DFT results

orthorhombic Ca₂MgPd₂ [Immm] was studied in PBEsol, where its G-modulus equals 27 GPa and its Young's modulus E equals 70 GPa.

Within r2SCAN+rVV10, orthorhombic InSbSe [Pnma] is found to have a calculated VBM–CBM gap of 1.1 eV.

monoclinic Ni₂V₄O₉ [Cc] was studied in r2SCAN+U, where its lowest optical phonon frequency equals 105 cm⁻¹.

Within r2SCAN, tetragonal Ba₃Sc₂O₇ [I4/mmm] is found to have a formation energy of -3.0 eV/atom.

Within r2SCANh, Ba2LuBiO6 [R-3] is found to have a mean atomic volume of 15 Å³ per atom.

hexagonal ZrTaPt₆ [P6₃/mmc] was studied in r2SCAN, where its bulk elastic modulus equals 263 GPa.

Within r2SCAN+rVV10, the (10-1) surface of YNb2O6 [C2/m] is found to have an ionization potential (IP) of 3.3 eV.

Within DD-r2SCANH with spin-orbit coupling, orthorhombic Zr₃O₃N₂ [Cmcm] is found to have a difference between the lowest direct and fundamental band gaps (E_dir − Eg) in DD-r2SCANH of 0.14 eV.

rhombohedral ErCu₃S₃ [R-3] was studied in r2SCAN, where its G-modulus equals 40 GPa and its Young's modulus E equals 103 GPa.

Within r2SCAN+U, monoclinic Mg₄Mo₂O₉ [C2/c] is found to have a G-modulus of 72 GPa and a Young's modulus E of 188 GPa.

Within derived from AMSET without the carriers' screening of phonons (r2SCAN's bands fitted to HSE06's, with spin-orbit coupling), and from the phonons' Boltzmann equation (r2SCAN+U), tetragonal SrCu₂O₂ [I4₁/amd] is found to have a dimensionless figure of merit at room temperature, optimised over hole concentration, using the computed phonon thermal conductivity of 0.0206.

the (001) monoclinic Ag₂TeS₃ surface [Cc] was studied in r2SCAN+rVV10 (remark: may be polar), where its E_surf equals 0.5 J/m2.

Within perturbation theory (r2SCAN), rhombohedral ZnInAsTe [R3m] is found to have a clamped-ion permittivity ε∞ used for AMSET transport calculations of 10.4.

the (110) orthorhombic SrPd₂Sn₄ surface [Cmcm] was studied in r2SCAN+rVV10, where its E_surf equals 1.0 J/m2.

hexagonal SrCaSi [P-62m] was studied in r2SCAN, where its total magnetic moment per atom equals 0.0 μB/atom.

tetragonal Zr₄NiGa [P4/mcc] was studied in r2SCAN (remark: the magnetic order is undecided), where its total magnetic moment per atom equals 0.1 μB/atom.

rocksalt LaO was studied in r2SCAN, where its total magnetic moment per atom equals 0.0 μB/atom.

Within r2SCAN, monoclinic Sc₃GeS₂ [C2/m] is found to have a formation energy of -1.8 eV/atom.

tetragonal LiAg₃ [I4/mmm] was studied in r2SCAN, where its total magnetic moment per atom equals 0.0 μB/atom.

monoclinic B₄C [Cm] was studied in DD-r2SCANH, where its calculated VBM–CBM gap equals 4.1 eV. In the lab, B4C (rhombohedral, R-3m) shows a band gap of 2.1 eV (298 K, listed as direct).

tetragonal LiAgO [I4/mmm] (temperature: 300, mass of: Ag, mass: 27.0) was studied in Boltzmann equation in r2SCAN, with Ag's mass set to 27, where its relative coherence contribution to the lattice thermal conductivity at room temperature (BTE, r2SCAN, one element's mass changed) equals 5.94 %, its Γ_4ph/Γ_total of heat-carrying phonons at room temperature (r2SCAN, BTE, mass of one element changed) equals 13.0 %, its phonon mean free path at 50% cumulative lattice thermal conductivity at room temperature (BTE, r2SCAN, one element's mass changed) equals 31.4 nm, its a-axis lattice thermal conductivity κ_lat at room temperature with mass substitution on one element (r2SCAN, phonon BTE) equals 6.46 W/m·K, its b-axis lattice thermal conductivity at room temperature (BTE, r2SCAN) with the atomic mass of one element changed equals 6.46 W/m·K and its c-axis lattice thermal conductivity at room temperature from the Boltzmann transport equation in r2SCAN with the atomic mass of one element altered equals 6.63 W/m·K.

La3ZrO [Pm-3m] was studied in r2SCAN+rVV10, where its bulk elastic modulus equals 66 GPa.

tetragonal CuMgAuSiTe₄ [I-4] was studied in strained cells' levels (r2SCAN, without spin-orbit coupling), where its hole deformation potential Ξh equals 1.6 eV.

Within r2SCAN+rVV10, rhombohedral BiScTe₃ [R3m] is found to have a bulk elastic modulus of 31 GPa.